Computed values

Formula  Space group  System  Method  Remark  Result
Ca2 N8 Si5  Cc, #9  -  DFT (r2SCAN)  no self-trapped carrier was found  electron self-trapping energy 0.00 eV; self-trapping energy of an electron on a metal or metalloid 0.00 eV
Fe1 Li4 Nb1 O12 W2  P1, #1  -  r2SCAN+U  -  calculated band gap 2.75 eV
BaHfN2  P4/nmm  -  G0W0@r2SCAN  -  calculated excess of the least direct gap over the band gap by G0W0, before the exciton 0.00 eV
B1 N2 Zr4  Cmmm, #65  (201) surface plane  DFT (r2SCAN)  -  adsorption energy of whole H2 in r2SCAN -0.29 eV